We ran LDA+U on U2S3OCl4 in R3m, No. 160 (remark: doubtful: the cell and its end members may not have kept one structure) and found that its mixing energy relative to UO2Cl2 and US2Cl2 in the R-3m structure is 14.74 meV atom⁻¹.